crystal  space group  case  method  result
tetragonal Ti$_4$CuAl  P4/mmm, #123  +0.75% biaxial strain in the (110) plane  vdW-DF3-opt1  density of states within about 0.2 eV of the Fermi energy 0.924 states/eV per atom
InSnBi  Cm  -  PBEsol  density of states within about 0.2 eV of the Fermi energy 0.509 states/eV per atom; average band velocity magnitude at E$_F$ 8.267 10⁵ m/s
orthorhombic ordered In$_{0.25}$Ga$_{0.25}$Al$_{0.5}$Sb  P222, #16  +3.38% shear strain between [010] and [100]  WC  density of states within about 0.2 eV of the Fermi energy 0.375 states/eV per atom
orthorhombic Ta$_4$Mo$_3$Ir  Pmmm, #47  +2.4% biaxial strain in the (001) plane, other dimensions held  r²SCAN+SOC  density of states within about 0.2 eV of the Fermi energy 0.561 states/eV per atom; energy relative to the unstrained structure 31.43 meV atom⁻¹; half-trace of the in-plane stress tensor (compression negative) 12.03 GPa